PBEsol gives Mg2Pb3 (R-3m) (+3.6% shear strain between [0001] and [11-20]) a strain energy of -0.193 meV/atom and a stress in shear of 0.026 GPa. PET-OMat-S (machine-learned potential) gives wurtzite aluminum arsenide (-2.4% uniaxial deformation along [0001]) a strain energy of 5.581 meV/atom and a uniaxial normal stress (compression negative) of -3.131 GPa.